GaAlAsSb (space group Pmc21) was studied in HSE, where its computed band gap equals 0.86 eV.

LuInSn$_{2}$ (space group P4/nmm) (sheared by +1.5% between the [110] and [001] axes) was studied in GGA-PBEsol, where its computed band gap equals 0.00 eV.

MoS$_{3}$ (space group Pnma) (biaxially strained by +1.2% in the (001) plane) was studied in non-SCC DFTB+LJ (tight binding), where its computed band gap equals 4.00 eV.

ordered Al$_{0.25}$Ga$_{0.75}$SnS (space group Pm) (P = 3 GPa) was studied in rVV10, where its computed band gap equals 0.00 eV.

stannite-type CuMn$_{2}$InSe$_{4}$ (+1% [110] uniaxial strain) was studied in GGA-PBEsol, where its computed band gap equals 0.77 eV.

Within MS-PBEl, Ti$_{3}$Zn (space group I4/mmm) is found to have a computed band gap of 0.00 eV.

Hf$_{2}$VW$_{3}$ (space group P4/mmm) (cell parameters taken from Ta$_{2}$VW$_{3}$) was studied in r²SCAN+SOC, where its computed band gap equals 0.00 eV.

Mg$_{2}$ZnSb$_{2}$ (space group P3m1) was studied in r²SCAN, where its computed band gap equals 0.17 eV.

Within HSE, K2ScAlF4Cl4 (space group I4/mmm) is found to have a computed band gap of 6.08 eV.

Within HSE, CaZnAs (space group C2/m) is found to have a computed band gap of 0.83 eV.

La$_{3}$Ru$_{2}$Ge$_{3}$ (space group C2/m) (biaxially strained by +2% in the (010) plane) was studied in HSE, where its computed band gap equals 0.00 eV.

VRe$_{2}$ (space group Fd$\bar{3}$m) was studied in HSE, where its computed band gap equals 0.00 eV.

CdZnGeSe$_{4}$ (space group I$\bar{4}$) (biaxially strained by -1.5% in the (001) plane) was studied in r²SCAN0, where its computed band gap equals 2.75 eV.

La$_{2}$FeIr$_{4}$Si$_{3}$ (space group P$\bar{4}$m2) was studied in HSE (remark: not the ground state), where its computed band gap equals 0.00 eV.

Pb$_{3}$Si$_{6}$C (space group Imm2) was studied in HSE, where its computed band gap equals 0.00 eV.

Within r²SCAN, NaCrSe$_{2}$ (space group P$\bar{3}$m1) (P = 4.5 GPa) is found to have a computed band gap of 1.14 eV.

Within HSE06+D3(BJ), Li$_{4}$NI (space group P4/nmm) is found to have a computed band gap of 1.02 eV.

LuScNb$_{2}$Si$_{2}$ (space group Pmma) was studied in r²SCAN, where its computed band gap equals 0.00 eV.

Within HSE03, CrMoN$_{2}$ (space group P4/mmm) (remark: doubtful) is found to have a computed band gap of 0.00 eV.

V$_{12}$Cu$_{3}$Ni (space group I4/mmm) was studied in LDA, where its computed band gap equals 0.00 eV.

Within sX-LDA, Ca$_{2}$AgBiS$_{4}$ (space group P2/m) (cell parameters taken from Ca$_{2}$AgBiSe$_{4}$) is found to have a computed band gap of 1.71 eV.

Within optPBE-vdW, C$_{6}$H$_{3}$F$_{5}$O$_{3}$Se (space group P$\bar{1}$) is found to have a computed band gap of 3.39 eV.

Sr$_{2}$Te$_{3}$ (space group P$\bar{1}$) was studied in GGA-PBEsol, where its computed band gap equals 0.68 eV.

Within HSEsol, La$_{4}$Ni$_{3}$PtO$_{10}$ (space group P$\bar{1}$) is found to have a computed band gap of 2.77 eV.